DFT results

Calculations on the reaction Ru(tmm)(CO)3 → Ru(tmm)(CO)2* + CO (Ru(tmm)(CO)3 = tricarbonyl(trimethylenemethane)ruthenium) at a full inhibitor layer of aniline (bound by aniline → C6H6N* + H*; 1.4 per nm²), less one molecule per cell, on dried a-SiO2 with strained, exposed Si sites and 1.4 free OH/nm² (1.45 nm² slab cell, gas phase at 10 Pa) with transition-state theory on HSE06-D3(BJ)//r2SCAN+rVV10 (remark: not checked against measurements; an unconfirmed saddle; one patch of a glass that a learned potential made; the slab has a lower form; with estimated vibrations) yield a log10 of the rate constant of the reaction from the adsorbed state in s⁻¹ (250 °C) of -5.1.

Calculations on an ordered monolayer of the alkyne C20H38 (R-C≡CH → RCC* + ½ H2, R = octadecyl) on bare (0001)-oriented ruthenium surface (3.97 × 10¹⁴ molecules/cm², 1 per cell) with rev-vdW-DF2 yield a number of gauche bonds in the tails of 0 per cell, a mean number of bonds to the surface of 6 per molecule and a mean bond length from the molecule's C to the surface's Ru of 2.18 Å.

With r2SCAN-D4/SMD//B3LYP-D4, we obtain for Si–N bond cleavage by HF2⁻ at Si(OH)2-NH in the Si(OH)2NH(SiH2NH)2 ring (silicon nitride cluster model) in aqueous solution (3 extra explicit H2O, [etchant] = 1 M, associative pathway) (remark: this method missed its lab check; ωB97M-V's Si-N barriers are far below those from measured etch rates) a Gibbs energy barrier at 25 °C (largest rise from the reactants or any minimum reached first) of 51.3 kJ/mol and a log10 of the Eyring rate per bond in s⁻¹ (25 °C, 1 mol/L of etchant) of 3.8.

Calculations on an isolated Mn⁰–Rb⁰ atom pair (lowest state found, referenced to the free atoms) with scalar-relativistic LDA (remark: not checked against measurements) yield an interaction energy (0.25 Å apart) of 9564.4 eV, an interaction energy (0.3 Å apart) of 6316.7 eV, an interaction energy (0.35 Å apart) of 4253.9 eV, an interaction energy (0.4 Å apart) of 2910.1 eV, an interaction energy (0.45 Å apart) of 2069.3 eV and an interaction energy (0.5 Å apart) of 1519.2 eV.

Calculations on an isolated Ge⁰–Pt⁰ atom pair (energies in the center-of-mass system, classical scattering by the repulsive branch of the lowest state identified) with scalar-relativistic Hartree-Fock (remark: not checked against measurements) yield a momentum-transfer cross section (at 100 eV) of 4.71 Å², a momentum-transfer cross section (at 300 eV) of 3.08 Å², a momentum-transfer cross section (at 1000 eV) of 1.73 Å² and a momentum-transfer cross section (at 3000 eV) of 0.969 Å².

With r2SCAN meta-GGA, we obtain for flat (010) face of HfSi in the FeB structure, with no adatoms or overlayer (p(1×1) cell) a relaxation of the top interlayer spacing (negative if it contracts) of -3.4 %.

With transition-state theory on rev-vdW-DF2//r2SCAN+rVV10, we obtain for the reaction O-H* + MoO2Cl2 → O-MoOCl2(OH)* at a full inhibitor layer of trimethoxy(propyl)silane (bound by Si(nPr)(OMe)3 + H* → SiC5H13O2* + CH4O; 1.8 per nm²) on O-terminated TiN(111) with 1 ML O on the sites of the next N layer and H on 1/3 of the O atoms (1.62 nm² slab cell, gas phase at 10 Pa) (remark: not checked against measurements; from a constrained structure, not a true saddle; the adsorbed precursor is ionized, so this holds only at about one per cell; the product can fall back, so it assumes a further step that takes 1 s; with estimated vibrations) a log10 of the net rate per site in s⁻¹, ignoring competing reactions (250 °C) of -6.8, a log10 of the net rate per site in s⁻¹, ignoring competing reactions (400 °C) of -8.3 and a log10 of the net rate per site in s⁻¹, ignoring competing reactions (550 °C) of -9.2.

With LAK on r2SCAN geometries, we obtain for an O atom (neighbours Ga at 1.89 Å (which has 5 O), Ga at 1.89 Å (4 O), Ga at 1.94 Å (4 O); 2.77 Å from the defect) at an O vacancy (charge +1; the missing O was bonded to 3 Ga; nearest metals Ga at 1.7 Å, Ga at 2.1 Å, Ga at 2.4 Å, Ga at 2.6 Å and Ga at 3.3 Å) in Ga2O3 in the amorphous phase (remark: a learned potential made the glass; this form is never the stable one in HSE06) a net s spin on the atom (in its PAW sphere) of 0.008 electrons and a net p spin on the atom (in its PAW sphere) of 0.055 electrons.

With DD-PBE0 on HSE06 geometries, we obtain for the Au_Si–H_i complex in diamond cubic silicon (Fd-3m) (charge 0, spin 1, about Cs symmetry, nucleus: Au with 1 H at 1.71 Å and 4 Si at 2.36 to 2.55 Å, part of the defect and with the most spin) (remark: transition-metal guests' couplings missed their lab check; the ground state is unsure; the orbital term is left out, and may be large) an isotropic ¹⁹⁷Au hyperfine coupling a of -23.0 MHz and an axial ¹⁹⁷Au hyperfine coupling b (A∥ = a + 2b) of -8.18 MHz.

Calculations on an In atom (bonded to 4 O; 3.31 Å from the defect) at interstitial H (charge -1; as H on metal; nearest metals In at 1.8 Å, Ga at 2.7 Å, Zn at 2.8 Å, Ga at 3.1 Å and In at 3.3 Å) in amorphous InGaZnO4 of low density (4.75 g/cm³) with r2SCAN meta-GGA (remark: such values missed their lab check, which had only other elements; a learned potential made the glass; usually not the lowest form at this charge) yield a quadrupole coupling C_Q of ¹¹⁵In of 223 MHz and a field-gradient asymmetry η of 0.85.

Calculations on the reaction O(surface) + Cl2(g) → 2 Cl(surface) + 1/2 O2(g) on rearranged form of bare monoclinic HfO2(001), after replacing 5.7 O per nm² by 2 Cl each (1.05 nm² cell) with r2SCAN+rVV10 (remark: not checked against measurements; a rebuilt layer, which a real surface needn't reach) yield a mean reaction energy (from zero up to this coverage) of -0.83 eV.

With GGA-PBEsol, we obtain for wurtzite gallium nitride an on-site force constant of N (softest direction) of 18.3 eV/Å², an on-site force constant of N (intermediate direction) of 18.5 eV/Å² and an on-site force constant of N (stiffest direction) of 18.5 eV/Å².

With PBEsol (partly with r2SCAN force constants) + T-matrix and Boltzmann transport, we obtain for substitutional vanadium on the carbon site in 4H-silicon carbide (4H structure, vanadium relaxes away from the quasi-cubic carbon site to resemble an interstitial next to a vacancy, net charge +3, ignoring scattering by free carriers, mean over all directions) (remark: the same calculation in r2SCAN missed its lab check on dopants that give free carriers; the defect's scattering is probably a little low; from a small supercell, whose images affect the defect strongly) a lattice thermal conductivity at 300 K (1e17 defects/cm³) of 421 W/(m K), a lattice thermal conductivity at 300 K (1e18 defects/cm³) of 394 W/(m K), a lattice thermal conductivity at 300 K (1e19 defects/cm³) of 282 W/(m K) and a lattice thermal conductivity at 300 K (1e20 defects/cm³) of 130 W/(m K).

Calculations on Rh_4 on clean NiAl(110) (adsorption only, no surface reaction) with RPBE (remark: the same calculation in r2SCAN+rVV10 missed its lab check; a larger cell may hold a lower, longer shape) yield an energy of the heaped or upright form less the flat-lying form of 1.35 eV.

Calculations on a Ti atom (bonded to 4 I) of gaseous titanium tetraiodide (TiI4) (single molecule in vacuum) with r2SCAN on r2SCAN+rVV10 geometries yield a Bader charge of Ti (ground state) of 1.62 e and a Bader charge of Ti (with the core hole, counting its charge) of 1.28 e.

Calculations on a surface Si atom (bonded to H, Si and Ge, and to C of the adsorbate; level with the adsorbate-free surface's top heavy atom) beside reacted GaMe3 (split into C2H6Ga (on Ge) and CH3 (on Si)) on H-terminated Si0.5Ge0.5(100)-(2×1) (one H per dimer atom) (at a coverage of 0.82/nm²) with PBEsol ΔSCF on r2SCAN+rVV10 geometries (remark: its lab check passed, but had no case like this; one random arrangement of the alloy; other products may be lower) yield a core-level Si 2p3/2 binding energy (from the vacuum level of the adsorbate-free surface, calibrated to one measured line) of 104.44 eV and a core-level Si 2p3/2 binding-energy shift (relative to the substrate's own line) of 0.36 eV.

Calculations on ZrO2 in the polar orthorhombic Pca2_1 structure with Y replacing 12.5% and Ti replacing 6.25% of the cations, charge-balanced by vacancies on 3.12% of the O sites (zero external stress, one Zr26Y4Ti2O62 SQS supercell, one domain, index 1 for the long axis and 3 for the polar axis, pointing along P relative to fluorite) with r2SCAN+rVV10 (remark: not checked against measurements; the polar phase is strongly distorted) yield an elastic constant C11 of 343 GPa, an elastic constant C22 of 384 GPa, an elastic constant C33 of 379 GPa, an elastic constant C23 of 128 GPa, an elastic constant C13 of 106 GPa and an elastic constant C12 of 138 GPa.

With PBE0-D3(BJ)/SMD//B3LYP-D4, we obtain for aqueous Si-N acid hydrolysis of Si(OH)3-NH2 (SiN cluster model) with H3O⁺ (6 extra explicit H2O, [etchant] = 1 M, associative pathway) (remark: this method missed its lab check) a Gibbs energy of the reactant complex relative to the separated reactants (25 °C) of -19.4 kJ/mol, a Gibbs energy of the first transition state relative to the separated reactants (Si-O forms, 25 °C) of 5.1 kJ/mol, a Gibbs energy of the first intermediate relative to the separated reactants (adduct, 25 °C) of -14.3 kJ/mol, a Gibbs energy of the second intermediate relative to the separated reactants (adduct, 25 °C) of -11.0 kJ/mol, a Gibbs energy of the third transition state relative to the separated reactants (Si-N breaks, 25 °C) of 10.1 kJ/mol and a Gibbs energy of the product complex relative to the separated reactants (25 °C) of -81.6 kJ/mol.

Calculations on the reaction RhCp(CO)2* → RhCp(CO)* + CO* on Rh(111) precovered with 1.3 (Cp) per nm² (1.57 nm² cell) with harmonic transition-state theory on r2SCAN+rVV10//rev-vdW-DF2 (remark: the same calculation in rev-vdW-DF2 missed its lab check on clean surfaces' barriers; it may split as it lands; the slab's lower magnetic state isn't used; may be too fast, as any rise to the separated fragments isn't counted) yield a log10 of the forward rate constant in s⁻¹ (200 °C) of 11.8, a log10 of the forward rate constant in s⁻¹ (300 °C) of 12.0 and a log10 of the forward rate constant in s⁻¹ (400 °C) of 12.1.

Calculations on an O atom (bonded to 4 In; 3.60 Å from the defect) at interstitial H (charge +1; as a hydroxyl; nearest metals Zn at 2.5 Å, In at 2.7 Å, In at 2.8 Å, In at 3.2 Å and In at 3.2 Å) in amorphous multicomponent oxide with In, Ga and Zn cations in a mole ratio of 2:1:1 with HSE06 on r2SCAN geometries (remark: such values missed their lab check; a learned potential made the glass) yield a quadrupole coupling C_Q of ¹⁷O of -2.33 MHz.

With r2SCAN+rVV10, we obtain for a single adatom of Mo on Cu(100) with one quarter of its top-layer sites taken by Si (remark: functionals disagree on its spin; the added element's arrangement is assumed) a distance to the nearest Cu atom (at the easiest hop's saddle) of 2.51 Å, a height above the clean surface's outermost atom (at the easiest hop's saddle) of 2.01 Å, a Bader charge (at the easiest hop's saddle) of 0.40 e and a magnitude of its Hirshfeld spin moment (at the easiest hop's saddle) of 4.38 μB.

With rev-vdW-DF2, we obtain for loss of one H atom from adsorbed SiHCl2 to the surface, forming SiCl2* and H*, on Si-terminated MoSi2(112) in the tetragonal phase a Si-H distance in the transition state (breaking bond) of 1.67 Å, a magnitude of the transition state's imaginary frequency (rigid slab) of 49 cm-1, a net Bader charge on the adsorbate in the transition state of -0.37 e and a zero-point correction to the forward barrier of -0.06 eV.

With r2SCAN meta-GGA, we obtain for a V_O + NH complex near the a-Al2O3/a-InGaZnO4 interface (depth in a-InGaZnO4 = 6.4 Å, relative to interface 1) (remark: one site in one model; the defect moves or rebonds away from this site; a lower structure may be missing; the passivant doesn't stay bonded at the defect; includes a wider rearrangement of the stack; not checked against measurements) a binding energy (positive if bound) relative to a free NH radical (Fermi level at the VBM of amorphous InGaZnO4) of 3.01 eV and a binding energy (positive if bound) relative to a free NH radical (Fermi level at mid-gap of amorphous InGaZnO4) of 1.50 eV.

Calculations on an N dangling bond (backed by three Ga) with added H near the interface of SiO2 on the polar faces of Al0.25Ga0.75N (1.1 Å from the SiO2/N-face Al0.25Ga0.75N(000-1) interface (interface 2), on the Al0.25Ga0.75N side) with r2SCAN meta-GGA (remark: one site in one model; one charge is only metastable; a lower structure may be missing; the same calculation in HSE06 missed its lab check) yield a transition level above valence band of Al0.25Ga0.75N (+1/0) of -0.10 eV.

Calculations on monolayer 1T-SnS2 (free-standing) containing OH_S with rev-vdW-DF2 yield a most stable charge with Fermi level in mid gap of 1 e.

Calculations on the dissociation of adsorbed CH3NH2 into adsorbed CH3 and NH2 on the Si-terminated NbSi2(10-12) surface with rev-vdW-DF2 yield a C-N distance in the transition state (breaking bond) of 2.22 Å, a magnitude of the transition state's imaginary frequency (rigid slab) of 532 cm-1, a net Bader charge on the adsorbate in the transition state of -0.47 e and a zero-point correction to the forward barrier of -0.20 eV.

Calculations on a Ga atom (bonded to 4 O at 1.84 to 1.90 Å) (the lower in coupling of 2 such) in In-Ga-O in the amorphous phase (In:Ga at. ratio 1:1) (no defects, quench #1) with HSE06 on r2SCAN geometries (remark: such values missed their lab check; a learned potential made the glass; the sign means little, as η is near 1) yield a quadrupole coupling C_Q of ⁷¹Ga of -10.5 MHz.

Calculations on cyclo[C(CH2CH3)(SiI)CHCHCHCH] adsorbed on Ni-terminated δ-Ni2Si(100) (axes b < a < c) with rev-vdW-DF2 yield a net Bader charge on the adsorbate of -0.17 e, a work function change on adsorption (one adsorbate per 1.05 nm²) of -0.67 eV and a highest harmonic wavenumber of the adsorbate of 3062 cm-1.

With PBEsol + transition-state theory with r2SCAN vibrations, we obtain for the Si vacancy on Ni/Si-terminated fluorite NiSi2(331) (ideal bulk truncation, energetically most favorable termination) (remark: the same calculation in r2SCAN missed its lab check on pure metals' adatoms; this ideal face wouldn't be stable in equilibrium) a log10 of the defect's own diffusion coefficient in cm²/s at 300 °C (across [-110]) of -14.3.

Calculations on Ta(NMe2)5 adsorbed on amorphous Al2O3 with 7.2 OH per nm² (molecular adsorption, coverage 0.45 nm⁻²) with r2SCAN+rVV10 (remark: partly dissociated, with a bond stretched by over 18%; one small patch, and a learned potential made the glass; the surface is metastable, as it has a lower form; at best metastable, as a reacted form is lower in r2SCAN+rVV10; a bond of the surface opens) yield a net Bader charge on the adsorbate of -0.08 e and a vacuum level shift on adsorption of -0.28 eV.

With HISS, we obtain for self-trapped holes (a peroxide at charge +2) in amorphous In-Ga-Zn oxide (In:Ga:Zn = 1:3:2) (on atoms within a few Å of an O site at the top of the valence band, originally bonded to Ga at 1.82 Å, Zn at 1.91 Å, Zn at 2.07 Å, Fermi level at the conduction band minimum, against the perfect film) (remark: a learned potential made the glass; not checked against measurements, and a related check on crystals missed; one site in one model) a formation energy (charge +2) of 5.05 eV.

Calculations on H at the Σ19 (116)[1-10] STGB in bcc Mo (one impurity atom per 0.61 nm²) with r2SCAN meta-GGA (remark: only its sign was checked against measurements) yield a Rice-Wang change in the work of separation per solute atom (negative if embrittling) (solute left where the cleavage finds it) of -0.29 eV and a change in the work of separation per area (solute left where the cleavage finds it) of -0.08 J/m².